1. beta-silicon nitride, Mn_Si, spin-5/2 center with charge -2, near-Cs symmetry: PBEsol on HSE06 geometries total manganese spin population 4.24 electrons, total nitrogen spin population 0.56 electrons, total silicon spin population 0.20 electrons